First-principles data

breaking of the Si-N bond in a cluster model of SiCN, Si(CH3)(NH2)2-NHSiH3, on reaction with HF2⁻ in the aqueous phase, 3 additional explicit H₂O, etchant at 1 mol L⁻¹, associative reaction path | r2SCAN-D4/SMD//B3LYP-D4 (remark: this method missed its lab check; the change with temperature is unreliable; probably overstates the barrier, as another protonated group would leave first; ωB97M-V's Si-N barriers are far below those from measured etch rates) | log10 of the reaction rate per bond in 1/s from the Eyring equation at 80 °C with 1 M etchant: 2.3
bare W(110), reaction HfCp(NMe2)3 → Hf(NMe2)3* + C5H5* (HfCp(NMe2)3 = (cyclopentadienyl)tris(dimethylamido)hafnium), 1.13 nm² cell, gas at 10 Pa | transition-state theory on r2SCAN+rVV10 (remark: this method missed its lab check on sticking probabilities; a higher saddle may lie on the way; crowded by its periodic images; the adsorbed molecule has a nearly broken bond; the saddle may be that of another motion; with estimated vibrations) | log10 of the frequency factor for reaction of the adsorbed molecule in s⁻¹ at 250 °C: 10.8 | lg(k/s⁻¹) for the reaction starting from the adsorbed state, 250 °C: -3.1
the aqueous cleavage of the B-O bond of [BF2(OH)-OH]⁻ by HF, 3 further explicit waters, etchant at 1 mol/L, dissociative path | ωB97M-V/SMD//B3LYP-D4 (remark: this method missed its lab check) | ΔE_elec of the reactant complex vs. separated reactants: -39.4 kJ mol⁻¹ | electronic energy of the intermediate relative to the separated reactants (with the bond broken and nothing in its place): 8.3 kJ/mol | electronic energy of the post-reactive complex measured from the reactants at infinite separation: -66.2 kJ mol⁻¹
gas-phase electron-impact dissociative ionization e + RhO(OH)2 → Rh(OH)2⁺ + O + 2e | CCSD(T)//ωB97X-D3(BJ) (remark: not checked against measurements; some of this molecule's thresholds have a large triples correction; a ground state's spin is unsure) | Eth (thermochemical, 0 K): 13.07 eV
D022 vanadium trialuminide, r2SCAN-relaxed structure | r2SCAN | Fermi velocity averaged over the Fermi surface: 2.68 ×10⁵ m/s
hydroxylated monoclinic HfO2(-111) slab carrying 2.3 bridging and 2.3 terminal OH groups per square nanometer, band of the rock of CH3 bonded to C (mixed with the twist of CH2 bonded to C and Zn; the higher in wavenumber of 2 such; one mode per cell) at the reacting site after the step O-H* + ZnEt2 → O-ZnEt* + C2H6, cell area 1.3 nm² | rev-vdW-DF2 (remark: such values missed their lab check in r2SCAN+rVV10; the product may have lower forms) | harmonic vibrational wavenumber ν̃: 1211 1/cm
solid Ga2(C11H24Te2)Cl6 (C11H24Te2 has SMILES CC(C)(C)[Te]CCC[Te]C(C)(C)C), molecular crystal, space group P-1, 2 formula units per primitive cell | rev-vdW-DF2 (remark: this method missed its lab check on differences between like compounds) | ΔZPE of sublimation: -3.6 kJ mol⁻¹
gas-phase reaction InBr3(NCMe) → InBr3 + MeCN, NCMe: acetonitrile | PBE0-D3(BJ) (remark: this method missed its lab check) | bond dissociation enthalpy at 298 K: 76.4 kJ mol⁻¹ | reaction entropy at 298 K and 1 bar: 131 J/(mol K)
aqueous-phase reaction between H2O2 and SiH(GeH3)2(SiH3) forming H2O and SiH(GeH3)(SiH3)(OGeH3), pure water as a continuum only, non-dissociated solutes at 1 mol/L | LC-ωPBE-D3(BJ)/SMD//B3LYP-D4 (remark: checked against only a few measurements) | change in Gibbs energy on reaction at 25 °C: -400.0 kJ mol⁻¹
CrB-type calcium monosilicide in Cmcm, orthorhombic, J ∥ [100] on (011), single crystal, Fuchs-Sondheimer-type diffuse surfaces with p = 0 | r2SCAN + a Boltzmann size-effect model (remark: not checked against measurements; its bulk resistivity comes from a calculation that missed its lab check) | resistivity at 295 K for a film thickness of 5 nm: 72.9 μΩ·cm | resistivity at 295 K for a film thickness of 10 nm: 56.6 μΩ·cm | resistivity at 295 K for a film thickness of 20 nm: 47.8 μΩ·cm
Co at the (10-13)[1-210] symmetric tilt grain boundary of hcp Ru, one Ru atom replaced by solute per 0.67 nm² of GB, 2.6 Å from the boundary plane | r2SCAN (remark: this method missed its lab check) | segregation energy relative to a substitutional site in bulk Ru (negative = favorable segregation): -0.03 eV
gaseous InMe2(OAc), name: (acetato)dimethylindium | binary-encounter-Bethe (BEB) theory on Hartree-Fock orbitals with an ωB97M-V threshold (remark: not checked against measurements) | total electron-impact ionization cross section at the peak: 16.4 Å² | electron energy at the ionization cross section maximum: 84 eV
amorphous Si3N4 surface with 4.3 NH2 nm⁻² and 4.3 NH nm⁻², reaction N-H* + HfCl4 → N-HfCl3* + HCl at a full inhibitor layer of hexafluoroacetylacetone (enol) (bound by Hhfac + NH2* → C5HO2F6* + NH3; 1.7 per nm²), less one molecule per cell,, 10 Pa gas pressure, 1.16 nm² cell | transition-state theory on rev-vdW-DF2//r2SCAN+rVV10 (remark: not checked against measurements; an unconfirmed saddle; its edge-sharing tetrahedra may be unusually reactive; one patch of a glass that a learned potential made; the slab has a lower form; with estimated vibrations) | lg(r_net / s⁻¹) per site, competing pathways excluded, T = 150 °C: -2.2 | lg(r_net / s⁻¹) per site, competing pathways excluded, T = 250 °C: 0.7 | lg(r_net / s⁻¹) per site, competing pathways excluded, T = 350 °C: 1.4
gaseous WHCl4⁻, triplet, anion of: tetrachlorohydridotungsten | ωB97M-V//ωB97X-D3(BJ) (remark: the singlet is spin-contaminated, so the true gap is probably about twice this) | electronic energy of the singlet state with respect to the triplet state: 0.35 eV
4H-silicon carbide, point defect Ti_i, 4H polytype, charge +1, spin 3/2, about C3v symmetry, nucleus: C with 4 Si at 1.79 to 1.89 Å, 4.0 Å from the atom with the most spin, mean of 3 alike | r2SCAN on HSE06 geometries | N↑ − N↓ in the atom's Voronoi cell: 0.013 electrons
monoclinic (P21/c) HfO2 with uncompensated vacancies on 4.69% of the O sites, stress-free, Hf32O61 cell | r2SCAN+rVV10 (remark: not checked against measurements) | average clamped static dielectric constant: 17.7 | direction-averaged optical permittivity: 5.18 | lowest eigenvalue of the clamped static dielectric tensor: 14.4 | intermediate principal value of the clamped static dielectric tensor: 18.4 | highest principal static k value at fixed strain: 20.2
molybdenum trifluoride in R-3c, rhombohedral | RPBE//rev-vdW-DF2 (remark: not checked against measurements; has imaginary modes; open d shells are described poorly without a U) | ΔfG at T = 200 °C, harmonic, referenced to Mo(s) + F2(g) at p(F2) = 1 bar: -1.853 eV per atom | ΔfG at T = 300 °C, harmonic, referenced to Mo(s) + F2(g) at p(F2) = 1 bar: -1.796 eV per atom | ΔfG at T = 400 °C, harmonic, referenced to Mo(s) + F2(g) at p(F2) = 1 bar: -1.739 eV per atom
heterogeneous reaction IrF6(gas) + 3 H2(gas) → Ir(solid) + 6 HF(gas) | RPBE//rev-vdW-DF2 (remark: this method missed its lab check, putting depositions too far uphill) | ΔE_elec of reaction: -5.96 eV | ΔG at 200 °C with each gas at 1 bar: -7.17 eV | ΔG at 300 °C with each gas at 1 bar: -7.50 eV | ΔG at 400 °C with each gas at 1 bar: -7.82 eV
gas-phase dissociative electron attachment e⁻ + ZnEt(NHMe) → ZnEt⁻ + NHMe | r2SCAN-D4//ωB97X-D3(BJ) (remark: not checked against measurements) | Eth (thermochemical, 0 K): 2.28 eV
silicon-terminated CsCl-type RuSi(100) with an atomically flat, uncontaminated surface, primitive 2D unit cell of the surface | LAK + Boltzmann transport (remark: the same calculation in r2SCAN missed its lab check on pure metals) | complement of the specularity parameter, 1 - p (0 for specular scattering): 0.613 | (ρ − ρ_bulk)·d per surface of a thick film: 19.88 μΩ cm nm | complement of the specularity parameter, 1 - p, before structural relaxation (0 for specular scattering): 0.730 | (ρ − ρ_bulk)·d per surface of a thick film in the fully diffuse limit: 32.43 μΩ cm nm
the reaction 3 Ir(C2H4)2Cp(g) + 10 SiH3Cl(g) → Ir3Si5(s) + 3 CpH(g) + 5 SiCl2(g) + 6 C2H4(g) + 27/2 H2(g) | r2SCAN+rVV10//rev-vdW-DF2 (remark: this method missed its lab check, putting depositions too far uphill) | ΔE_elec of reaction: 2.34 eV | ΔG at 200 °C with each gas at 1 bar: -7.44 eV | ΔG at 300 °C with each gas at 1 bar: -9.30 eV | ΔG at 400 °C with each gas at 1 bar: -11.16 eV
zinc oxide, point defect Zr_Zn | HSE06 (remark: a further charge may be stable) | upper limit of the stable charge-state range: 2 e | q_min (lowest stable charge state): 0.00 e
a-In–Ga–Zn–O with cation ratio In:Ga:Zn = 1:3:2, In atom (bonded to 6 O; 3.55 Å from the defect) at an O vacancy (charge +2; the missing O was bonded to 1 In and 2 Ga; nearest metals Ga at 2.2 Å, In at 2.6 Å, Ga at 3.0 Å, Zn at 3.4 Å and In at 3.5 Å) | LAK on r2SCAN geometries (remark: such values missed their lab check, which had only other elements; a learned potential made the glass; includes a lasting rearrangement of the glass) | ¹¹⁵In NQCC (C_Q): 124 MHz
gaseous GaH2(NH2), name: amidodihydridogallium | r2SCAN-D4//ωB97X-D3(BJ) (remark: not checked against measurements; the ion is at best metastable) | adiabatic electron affinity (EA_a): -0.02 eV | vertical photodetachment energy of the anion: 0.68 eV
clean (110) surface of molybdenum, reaction [C4H9O3P]H* + MoCl5 → [C4H9O3P]MoCl4* + HCl at a full inhibitor layer of butylphosphonic acid (bound by BuPO3H2 → PC4H10O3* + ½ H2; 5.9 per nm²), less one molecule per cell,, 10 Pa gas pressure, 1.54 nm² cell | transition-state theory on rev-vdW-DF2//r2SCAN+rVV10 (remark: not checked against measurements; each molecule is taken to wait as the bound ion; from a constrained structure, not a true saddle; the adsorbed precursor is ionized, so this holds only at about one per cell; the reference layer relaxed to a lower form; with estimated vibrations) | lg(r_net / s⁻¹) per site, competing pathways excluded, T = 250 °C: -15.2 | lg(r_net / s⁻¹) per site, competing pathways excluded, T = 400 °C: -9.5 | lg(r_net / s⁻¹) per site, competing pathways excluded, T = 550 °C: -7.7
BBB(ads) → B2(ads) + B(ads) on RhAl(110) with mixed Al/Rh termination | rev-vdW-DF2 (remark: this method missed its lab check; the barrier may be too low, as DFT didn't follow the whole path) | activation energy (Ea) relative to the adsorbed reactant state: 1.20 eV
interstitial O at the coincidence interface of Al3Sc(111) with O-terminated α-quartz SiO2(0001), 1 solute per 0.87 nm², 3:4 surface unit cell match, twist angle 30°, SiO2 strain 1.7% and 1.7% | RPBE (remark: the same calculation in r2SCAN missed its lab check; an idealized interface, with no sites tried inside the SiO2; the partner has distorted; a lower structure may exist; the conductor would break within itself first; the fracture surfaces are metastable; the bare oxygen-rich face may have a lower form) | Rice-Wang strengthening energy per solute atom (positive = strengthening, negative = embrittling), solute remaining on the Al3Sc surface: 0.48 eV
gaseous BaI2, name: barium diiodide | r2SCAN-D4//ωB97X-D3(BJ) (remark: not checked against measurements) | vertical ionization potential: 8.13 eV | adiabatic ionisation energy to the rearranged cation: 7.70 eV | adiabatic electron affinity (EA_a): 1.18 eV
amorphous indium zinc oxide with an atomic In:Zn ratio of 1:1, O atom (bonded to 2 In and 2 Zn; 3.34 Å from the defect) at interstitial H (charge -1; as H on metal; nearest metals Zn at 1.6 Å, Zn at 1.8 Å, In at 2.6 Å, In at 2.8 Å and Zn at 3.2 Å) | r2SCAN (remark: such values missed their lab check; a learned potential made the glass; usually not the lowest form at this charge; includes a lasting rearrangement of the glass) | ¹⁷O NMR quadrupolar coupling parameter C_Q: 2.30 MHz | asymmetry parameter η of the electric field gradient tensor: 0.02
ZnInGaO4 in R3m, interstitial Na | r2SCAN | QTAIM charge of the Na atom with the defect in the +1 charge state: 0.83 e
Ge–H bond oxidation in GeH(GeH3)2-H (germanium cluster model) by aqueous H2O2, 1 further explicit water, etchant at 1 mol/L, one-step oxidation | ωB97M-V/SMD//B3LYP-D4 (remark: this method missed its lab check; B3LYP-D4 and ωB97M-V disagree, so the saddle may be misplaced; probably too high, as this functional overestimates saddles with a long O-O bond; ωB97M-V's barriers for Ge and SiGe are far above those from measured etch rates) | Gibbs free energy of activation ΔG‡ at 25 °C for the greatest climb from the reactants or any previously reached minimum: 163.4 kJ mol⁻¹ | log10 of the reaction rate per bond in 1/s from the Eyring equation at 25 °C with 1 M etchant: -15.8 | log10 k_Eyring (second order, per bond, k in L mol⁻¹ s⁻¹, dilute limit, 25 °C): -15.8
gas-phase oxidative addition IrCp(CO) + CH4 → IrH(CH3)Cp(CO) | r2SCAN-D4//ωB97X-D3(BJ) (remark: the same calculation in ωB97M-V missed its lab check on transition metals' reaction enthalpies; strong spin-orbit coupling is left out) | ΔH_rxn at 298 K: -154.1 kJ mol⁻¹